DFT results

LiSrP [P-6m2], +2.4% biaxial (11-20) strain at constant perpendicular cell length; SG4; lowest q = 0 optical phonon frequency ν_opt (minus sign if imaginary) 111.4 1/cm
Mg3BiI3 [Pm]; PET-OMat-S (machine-learned potential); lowest q = 0 optical phonon frequency ν_opt (minus sign if imaginary) 22.65 1/cm
WCuAl [Fmmm]; SevenNet-0 (machine-learned potential) (remark: doubtful: it relaxed to a cell whose proportions differ from the given one's by over 8%); lowest q = 0 optical phonon frequency ν_opt (minus sign if imaginary) 43.24 1/cm
GeTe2 [P21/c], on the lattice of SiTe2; r2SCAN+D3(BJ); lowest q = 0 optical phonon frequency ν_opt (minus sign if imaginary) 32.78 1/cm